Calculated properties

compound  space group  theory  remark  enthalpy of mixing ΔH_mix with respect to pure Pm3̄m tellurium and Pm3̄m sulfur [meV atom⁻¹]
Te₅S₃  Pm3̄m  optB88-vdW  doubtful: the cell and its end members may not have kept one structure  19.78